When tetragonal Ti4Ag7Zn2Ga3 [P4/mmm, tetragonal] is calculated with r2SCAN+rVV10, the density is 8.41 g/cm³, the cohesive energy is 3.63 eV/atom and the states at Fermi level is 0.492 per eV per atom. When rhombohedral VAl3Ge [R-3m, rhombohedral] is calculated with DFT-r2SCAN, the density is 3.59 g/cm³, the cohesive energy is 3.93 eV/atom and the states at Fermi level is 0.12 per eV per atom. When α-sodium iridate is calculated with DFT-r2SCAN, the density is 7.03 g/cm³, the energy above competing phases is 8 meV/atom, the cohesive energy is 4.34 eV/atom and the states at Fermi level is 0.11 per eV per atom. When rhombohedral Ca2YNbO6 [R3, rhombohedral] is calculated with DFT-PBEsol, the density is 4.48 g/cm³. When SrUO4 [Pbcm] is calculated with DFT-r2SCAN, the density is 7.22 g/cm³, the energy above competing phases is 19 meV/atom and the cohesive energy is 6.54 eV/atom. When trigonal ZrIr2B2 [P3_1, trigonal] is calculated with DFT-r2SCAN, the density is 13.60 g/cm³ and the cohesive energy is 7.20 eV/atom. We ran DFT-r2SCAN on orthorhombic lanthanum oxycyanamide [Fmm2, orthorhombic] and found that its density is 5.32 g/cm³, its energy above competing phases is 62 meV/atom and its cohesive energy is 6.66 eV/atom. We ran r2SCAN+rVV10 on Ti2CF2 [P-3m1] and found that its density is 4.36 g/cm³, its energy above competing phases is -31 meV/atom, its cohesive energy is 6.30 eV/atom and its states at Fermi level is 0.39 per eV per atom. When ZrIrBi [F-43m] is calculated with DFT-r2SCAN, the density is 12.23 g/cm³, the energy above competing phases is -140 meV/atom and the cohesive energy is 5.82 eV/atom. When orthorhombic magnesium molybdate [Cmcm, orthorhombic] is calculated with DFT (LDA), the density is 4.07 g/cm³. When RaZn2 [P6/mmm] is calculated with DFT-r2SCAN, the density is 6.56 g/cm³, the energy above competing phases is 40 meV/atom, the cohesive energy is 1.59 eV/atom and the states at Fermi level is 0.59 per eV per atom. We ran DFT-PBEsol on tetragonal BaNi2P2 [I4/mmm, tetragonal] and found that its density is 5.96 g/cm³ and its states at Fermi level is 0.70 per eV per atom.